DFT results

In dangling bond (back-bonded to two P and one O) near the Al₂O₃/In-terminated InP(001) interface, 0.4 Å into the InP from interface 2, the lower cation-terminated (001) face of InP against Al2O3, total charge +1, reaction: In-H + H in a bond of the channel → bare In + H2 by HSE06 (remark: one path at one site in one model; the bonds that change differ from those named; not checked against measurements) → relative TS energy (reference: neutral dangling bond alone + H₂ gas + hole at Ev of InP) -0.02 eV